Computed values

Formula; Symmetry; Functional; States at Fermi level with spin-orbit coupling [per eV per atom]; Cohesive energy with spin-orbit coupling [eV/atom]
tetragonal Ir₂V₂Y; I4/mmm; r2SCAN meta-GGA; 0.54; 5.89